tetragonal Co1 Sn2 (I4/mcm), nickel atom occupying a tin lattice site (Ni_Sn), 25% Ni doping | HSE06 | density of states within about 0.4 eV of the Fermi energy: 0.354 states/eV per atom
La3Mn2N5 (Immm), (100) surface, 7.2 Å film | HSE06 (remark: not the ground state) | net magnetic moment μ: 0.50 Bohr magnetons per atom
tetragonal S1 V2 (P4/nmm), neutral sulfur-site vacancy (v_S), 24-atom supercell | mBEEF | density of states within about 0.4 eV of the Fermi energy: 0.725 states/eV per atom
tetragonal Bi3 K1 Mg4 (P4/mmm), neutral bismuth-site vacancy (V_Bi) (4-fold site), 32-site supercell, all Δμ = 0 relative to the elemental phases | AM05 (remark: doubtful: it includes the strain energy of another functional's geometry) | formation energy E_f: 2.02 eV